DFT results

At the DFT (r2SCAN) level, a sheet of GeBi2Te4 (remark: doubtful) shows an ionization energy of 4.8 eV.

According to DFT (PBE), a nanosheet of MoTe2 (in-plane εxx = εyy = +3%) has an ionization energy of 5.0 eV.

According to DFT (PBEsol), a nanosheet of BiSBr (in-plane εxx = εyy = +0.75%) has an ionization energy of 6.7 eV.

At the DFT (PBEsol) level, a sheet of Bi3SbTe6 (-2.4% biaxial strain in its plane) shows an ionization energy of 5.0 eV.

At the LAK level, a nanosheet of BiSb3Te6 shows an ionization energy of 4.9 eV.

At the PBE+SOC level, a nanosheet of TiSnS4 shows an ionization energy of 6.4 eV.

According to DFT (PBEsol), a nanosheet of NbSeSI2 has an ionization energy of 5.2 eV.

At the DFT (PBE) level, a sheet of Pb2SSe (remark: doubtful) shows an ionization energy of 4.5 eV.

At the r²SCAN+D3(BJ)-ATM level, a nanosheet of AlN shows an ionization energy of 5.6 eV.

According to DFT-LDA, a nanosheet of In2SeS has an ionization energy of 6.4 eV.

At the PBEsol+D3 level, a nanosheet of GaTe (in-plane uniaxial ε = +4%, ⊥ shortest lattice translation) shows an ionization energy of 5.2 eV.

According to DFT (PBE), a nanosheet of Bi2InSbTe6 (in-plane εxx = εyy = +0.5%) (remark: doubtful) has an ionization energy of 5.3 eV.